With transition-state theory on ωB97M(2)//PBE0-D3(BJ), we obtain for the gas-phase reaction PH2(tBu) + H2O → PH(tBu)(OH) + H2 (remark: not checked against measurements; the barrier from the reactants' complex may be much higher) a log10 of the rate per molecule in s⁻¹ at a co-reactant partial pressure of 100 Pa and 200 °C of -26.9, a log10 of the rate per molecule in s⁻¹ at a co-reactant partial pressure of 100 Pa and 300 °C of -21.8 and a log10 of the rate per molecule in s⁻¹ at a co-reactant partial pressure of 100 Pa and 400 °C of -18.2.